First-principles data

| formula | symmetry | system | functional | result |
|---|---|---|---|---|
| Ni₂SnTe₂ | P6₃/mmc | freestanding sheet, 2 layers | DFT (LDA) | work function 5.1 eV |
| ScO₂ | C2/m | (010)-oriented surface, 10.1 Å film | DFT-r2SCAN | electron affinity 1.5 eV |